Simulation summary

(0001) surface of β-Si3N4 bearing 6.0 Si-H bonds and 6.0 NH groups per square nanometer, (dimethylamino)trimethylsilane adsorbed, 1.50 nm² cell, gas at 10 Pa by transition-state theory on rev-vdW-DF2//r2SCAN+rVV10 (remark: not checked against measurements) -> log₁₀ of the equilibrium fractional surface coverage of the undissociated molecule at 250 °C, reactions excluded -9.2
methyl-functionalized amorphous SiO2 (model of SiOCH) with 2.8 Si-CH3/nm² and 1.4 OH/nm², TiCl4 adsorbed, 1.45 nm² cell, gas at 10 Pa by transition-state theory on r2SCAN+rVV10 (remark: not checked against measurements; one patch of a glass that a learned potential made; the slab may have a lower form) -> log₁₀ of the equilibrium fractional surface coverage of the undissociated molecule at 250 °C, reactions excluded -8.0
bare TiN(100), MoO2Cl2 adsorbed on a full inhibitor layer of trichloro(propyl)silane (bound by Si(nPr)Cl3 → SiC3H7Cl2* + Cl*; 1.7 per nm²), 1.78 nm² cell, gas at 10 Pa by transition-state theory on optB88-vdW//r2SCAN+rVV10 (remark: not checked against measurements; with estimated vibrations) -> log₁₀ of the equilibrium fractional surface coverage of the undissociated molecule at 400 °C, reactions excluded 0.0
pristine W(110), Mo(CO)6 adsorbed on a full inhibitor layer of 2,2,6,6-tetramethyl-3,5-heptanedione (enol) (bound by Hthd → C11H19O2* + ½ H2; 1.3 per nm²), less one molecule per cell,, 1.48 nm² cell, gas at 10 Pa by transition-state theory on optB88-vdW//r2SCAN+rVV10 (remark: not checked against measurements; the adsorbed molecule has taken so much charge that it has all but reacted; with estimated vibrations) -> log₁₀ of the equilibrium fractional surface coverage of the undissociated molecule at 250 °C, reactions excluded 0.0
disordered RuO2 layer on Ru(0001), with 3.8 OH per nm² (a model of ruthenium's native oxide), tricarbonyl(trimethylenemethane)ruthenium adsorbed on a full inhibitor layer of (dimethylamino)trimethylsilane (bound by SiMe3(NMe2) + H* → SiC3H9* + C2H7N; 2.5 per nm²), 1.57 nm² cell, gas at 10 Pa by transition-state theory on rev-vdW-DF2//r2SCAN+rVV10 (remark: not checked against measurements; its electronic state is in doubt; one patch of a glass that a learned potential made; with estimated vibrations) -> log₁₀ of the equilibrium fractional surface coverage of the undissociated molecule at 250 °C, reactions excluded -10.3
pristine Cu(111), bis(ethylcyclopentadienyl)ruthenium adsorbed, 0.88 nm² cell, gas at 10 Pa by transition-state theory on optB88-vdW//r2SCAN+rVV10 (remark: not checked against measurements) -> log₁₀ of the equilibrium fractional surface coverage of the undissociated molecule at 250 °C, reactions excluded -2.0
Si(100)-(2×1):Cl with one Cl per dimer atom, butanethiol adsorbed, 1.18 nm² cell, gas at 10 Pa by transition-state theory on HSE06-D3(BJ)//r2SCAN+rVV10 (remark: not checked against measurements) -> log₁₀ of the equilibrium fractional surface coverage of the undissociated molecule at 250 °C, reactions excluded -9.4
a-Ta2O5 with a surface OH coverage of 4.7 per nm², MoCl5 adsorbed on a full inhibitor layer of (dimethylamino)trimethylsilane (bound by SiMe3(NMe2) + H* → SiC3H9* + C2H7N; 3.9 per nm²), less one molecule per cell,, 1.27 nm² cell, gas at 10 Pa by transition-state theory on HSE06-D3(BJ)//r2SCAN+rVV10 (remark: not checked against measurements; one patch of a glass that a learned potential made; the slab has a lower form; with estimated vibrations) -> log₁₀ of the equilibrium fractional surface coverage of the undissociated molecule at 400 °C, reactions excluded -8.5